{"formula": "FeRu2(CO)6Cl6·8H2O", "sg": "#2", "xc": "r2SCAN+U+rVV10", "magnetization [T]": 0.082}
{"formula": "BaAc2Mn2O7", "sg": "#139", "xc": "r2SCAN+U", "magnetization [T]": 0.55, "spin polarisation at the Fermi level [%]": 100}